First-principles data

compound	symmetry	case	theory	remark	result
4H-silicon carbide	P63mc, no. 186	magnesium incorporated on the silicon sublattice neighboring sulfur incorporated on the carbon sublattice (Mg_Si–S_C), 4H polytype, charge +1, spin 1/2, on the quasi-cubic site of C and the quasi-cubic site of Si, about C1 symmetry, nucleus: C with 3 Si at 1.81 to 1.84 Å and 1 Mg at 2.03 Å, 3.54 Å from the atom with the most spin	r²SCAN on HSE06 geometries	in a test radical the isotropic part was over 25% off the all-electron value	A_iso(¹³C) 19.1 MHz; anisotropic ¹³C HFC A_aniso (A∥ = A_iso + 2A_aniso) 14.8 MHz
diamond (carbon)	-	nitrogen substitutional neighboring a monovacancy (N_C–Va_C), charge 0, spin 1/2, about Cs symmetry, nucleus: C with 3 C at 1.49 to 1.51 Å, 2.68 Å from the atom with the most spin	HSE06	may be spin-contaminated	A_iso(¹³C) -176 MHz; anisotropic ¹³C HFC A_aniso (A∥ = A_iso + 2A_aniso) -53.5 MHz; spin density integrated over the atom's Voronoi cell -0.518 electrons; site-projected net spin of s character (PAW sphere) -0.034 electrons; spin-up minus spin-down p occupation in the atom's PAW sphere -0.302 electrons